crystal & symmetry & case & theory & remark & result \\
\hline
intermetallic V3Ru5 & Pbam, #55 & - & MACE-MPA-0 (machine-learned potential) & - & volume 13.8 Å³ per atom \\
intermetallic LiMg3Rh4Zn4 & Cm, #8 & - & DFT (PBEsol) & - & density of states within about 0.4 eV of the Fermi level 0.341 states/eV per atom; energy of mixing from MgRhZn and LiRhZn in the Amm2 structure 11.26 meV/atom \\
LiLuTe2 (lithium lutetium telluride) & P-3m1, #164 & neutral Li monovacancy (V_{Li}), 36-atom cell, chemical potentials of the pure elements & hybrid DFT (HSE06) & doubtful: it includes the strain energy of another functional's geometry & defect formation energy 2.55 eV \\
Hf2VS4Te2 & C2/m & sheet, 2 layers & r²SCAN+D3(BJ) & - & work function 5.72 eV \\
iron monoaluminide(001) & Imma, #74 & 8.2 Å thick film & PBEsol+DMFT & - & largest lasting moment of a d shell in the paramagnet 1.981 μB; largest instantaneous moment of a d shell 2.371 μB \\
In3Ga2AlN6 (indium gallium aluminum nitride) & R3, #146 & - & SCAN+rVV10 & - & theoretical widest gap near the Fermi level 0.856 eV; theoretical gap between filled and empty levels 0.856 eV \\
Mg2ZnCoF8 (magnesium zinc cobalt fluoride) & P-1, #2 & - & hybrid DFT (HSE06) & - & net moment 0.25 μB per atom \\
intermetallic BaAuSn & - & (11-20) thin film, roughly 12 Å in thickness, outermost Sn sites occupied by Pb & TM & - & work function 3.48 eV \\
intermetallic HfMnIr2 & Pmmm, #47 & neutral Hf monovacancy (V_{Hf}), 32-atom simulation cell & DFT (PBEsol) & - & density of states within about 0.4 eV of the Fermi level 0.606 states/eV per atom; net spin moment of the cell 0.001 μB; largest spin moment on one atom 3.424 μB \\
InTaO3 (indium tantalum oxide) & C2/m, #12 & - & DFT (PBEsol) & - & bulk modulus 35 GPa \\
SrCu2B2O6 & I4/mcm, #140 & Sc-for-Sr substitution (Sc_{Sr}), sublattice concentration 1/4 & DFT (r2SCAN) & not the ground state & substitution energy 0.33 eV \\
pyrochlore lead pyrotantalate & - & - & hybrid DFT (HSE06) & - & energy of formation -2.32 eV per atom \\